Computed values

Within LAK on r²SCAN geometries, an H atom (neighbours Ga at 1.60 Å (which has 3 O), Ga at 2.05 Å (5 O); nearest O at 2.58 and 2.64 Å) at interstitial H (charge -1; as H on metal; nearest metals Ga at 1.6 Å, Ga at 2.0 Å, Ga at 3.1 Å, Ga at 3.6 Å and Ga at 3.6 Å) in Ga$_{2}$O$_{3}$ in the amorphous state (remark: such values missed their lab check, which had only other elements; a learned potential made the glass; usually not the lowest form at this charge) is found to have a C_Q(²H) of 0.059 MHz and a η$_{Q}$ of 0.43.
Within LAK with a full core hole on r²SCAN geometries, an O atom (neighbours Ga at 1.84 Å (which has 5 O), Ga at 1.86 Å (5 O), Zn at 1.94 Å (5 O)) in amorphous multicomponent oxide with In, Ga and Zn cations in a mole ratio of 2:3:1 (defect-free, quenched sample 1, 1 eV broadening, energy scale calibrated to ZnO's measured peak) (remark: not checked against measurements; a learned potential made the glass) is found to have an O K-edge σ$_{abs}$ at peak 1 of 4 of 1.23 Mb, an O K-edge absorption cross section at the 2nd of 4 peaks of 0.76 Mb, an O K-edge XANES intensity at the top of peak 3 of 4 (as a cross section) of 0.67 Mb and an absolute height of the 4th of 4 oxygen K-edge XAS peaks of 0.48 Mb.
The etch step CH2F2(g) → CH2F (on 1 O) + F (on 2 In) (CH2F2 breaking its C-F bond) on bare (111)-oriented bixbyite In$_{2}$O$_{3}$ surface (1.78 nm² cell) was studied in transition-state theory on HSE06-D3(BJ)//r²SCAN+rVV10 (remark: not checked against measurements), where its decadic logarithm of the barrier-crossing frequency per vacant site in s⁻¹ from the gas at 1 Torr and 25 °C equals -21.4, its decadic logarithm of the barrier-crossing frequency per vacant site in s⁻¹ from the gas at 1 Torr and 250 °C equals -11.3, its decadic logarithm of the barrier-crossing frequency per vacant site in s⁻¹ from the gas at 1 Torr and 600 °C equals -5.6, its common logarithm of the rate coefficient in s⁻¹ for crossing the barrier from the adsorbed state at 25 °C equals -19.7, its common logarithm of the rate coefficient in s⁻¹ for crossing the barrier from the adsorbed state at 250 °C equals -5.7 and its common logarithm of the rate coefficient in s⁻¹ for crossing the barrier from the adsorbed state at 600 °C equals 1.8.
Within rev-vdW-DF2, the band of the up-and-down vibration of H bonded to three Ru (the higher in wavenumber of 2 such; 3 modes per cell) at the reacting site after the step SiH2* → SiH* + H* (earlier: SiH4 dissociates at its bond to H, then the fragment gives H to the face) on bare ruthenium (0001) substrate (1.0 nm² cell) (remark: such values missed their lab check in r2SCAN+rVV10; one H had left the Si atom beforehand, which the equation doesn't show; the product may have lower forms) is found to have an intensity-weighted band centre (harmonic) of 1184 cm^-1.
An O atom (bonded to 1 In and 2 Ga at 1.83 to 2.20 Å) in amorphous In-Ga mixed oxide with a molar In-to-Ga ratio of 1:2 (defect-free, quenched sample 5) was studied in LAK on r²SCAN geometries (remark: such values missed their lab check; a learned potential made the glass), where its electric quadrupole coupling constant C_Q of the O-17 nucleus equals 3.40 MHz.
CCCHC(C)O(ads) → CHCC(ads) + CCO(ads) on η2-phase CuAl(001), Al/Cu-terminated, Miller indices referred to axes b < c < a was studied in rev-vdW-DF2 (remark: a much lower path may exist), where its d(C–C) at the saddle point for the bond being cleaved equals 2.09 Å, its absolute value of the transition-state imaginary frequency, frozen slab equals 366 cm^-1, its net charge on the adsorbate at the saddle point (Bader partitioning) equals -3.39 e and its zero-point energy contribution to the forward activation barrier equals -0.08 eV.
An O atom (neighbours Ga at 1.79 Å (which has 4 O), In at 2.09 Å (6 O), In at 2.17 Å (5 O); 2.4 Å from the defect) at interstitial H (charge -1; as H on metal; nearest metals In at 1.7 Å, In at 2.1 Å, In at 2.9 Å, Ga at 3.0 Å and In at 3.6 Å) in amorphous In-Ga mixed oxide with a molar In-to-Ga ratio of 3:1 was studied in LAK ΔSCF on r²SCAN geometries (remark: not checked against measurements; a learned potential made the glass; usually not the lowest form at this charge; includes a lasting rearrangement of the glass; without the cell's charged background, about 0.2 eV higher per unit of positive charge), where its ΔBE(O 1s) relative to the O mean in the defect-free film equals 0.16 eV.
Within HSE06, the fluorine–vacancy pair moving on the oxygen sublattice in bixbyite Sc$_{2}$O$_{3}$ (path: the lowest for long-range travel, charge +1) (remark: not checked against measurements) is found to have a migration energy of 2.27 eV.
Within binary-encounter-Bethe (BEB) theory on G0W0 levels//ωB97X-D3(BJ), gaseous SnH2(OMe)2 (name: dihydridodimethoxotin) (remark: not checked against measurements) is found to have an electron-impact total ionization cross section (TICS) at 100 eV of 13.9 Å², an electron-impact total ionization cross section (TICS) at 200 eV of 11.2 Å², an electron-impact total ionization cross section (TICS) at 500 eV of 6.60 Å² and an electron-impact total ionization cross section (TICS) at 1000 eV of 4.01 Å².
A Ga atom (bonded to 4 O; 3.71 Å from the defect) at an O vacancy (charge 0; the missing O was bonded to 1 Ga and 2 Zn; nearest metals Ga at 1.5 Å, Zn at 1.7 Å, Zn at 2.2 Å, Zn at 3.1 Å and Zn at 3.2 Å) in amorphous In-Ga-Zn oxide (In:Ga:Zn = 1:1:4) was studied in r2SCAN (remark: such values missed their lab check; a learned potential made the glass), where its ⁷¹Ga QCC (C_Q) equals 14.7 MHz and its η$_{Q}$ equals 0.83.
Within PBEsol + harmonic transition-state theory on rescaled r²SCAN geometries and vibrations, iodine hopping between interstitial positions in CoSi [#198] (at rest I takes a site of Si and pushes that atom out, under 1 bar of I2, as if the solution stayed dilute and no compound formed) (remark: not checked against measurements; the small cell strains the interstitial, raising its energy; the small cell strains the saddle, raising its energy; one saddle of the network is mostly a move of host atoms, with an assumed prefactor) is found to have a log₁₀[Φ/(atoms m⁻¹ s⁻¹)] at 100 °C of -170.0, a log₁₀[Φ/(atoms m⁻¹ s⁻¹)] at 400 °C of -87.1 and a log₁₀[Φ/(atoms m⁻¹ s⁻¹)] at 800 °C of -48.6.
TiSi$_{2}$ grown by thermal ALD on Si/Ti-terminated C54 TiSi$_{2}$(131) (axes a < b < c) with a Ti(CH$_{3}$CH(CH$_{3}$)O)4 → SiH$_{3}$Cl cycle (doses: 10 Pa for 2 s then 100 Pa for 10 s, with 5 s purges) was studied in a mean-field microkinetic model on rev-vdW-DF2 (worse than guessing on published processes) (remark: this model missed its lab check; growth from the precursor alone may be false; the model has no sink for the precursor's carbon, so any that stays limits growth; saturation is unsure, as dense layers rebuild the surface; no growth of TiSi2, with solid SiC favoured; that may be false, as this functional puts deposition too far uphill), where its net Si growth per cycle at 100 °C equals 0.00 atoms/nm², its net Ti growth per cycle at 100 °C equals 0.00 atoms/nm², its net Si growth per cycle at 200 °C equals 0.00 atoms/nm², its net Ti growth per cycle at 200 °C equals 0.00 atoms/nm², its net Si growth per cycle at 300 °C equals 0.00 atoms/nm² and its net Ti growth per cycle at 300 °C equals 0.00 atoms/nm².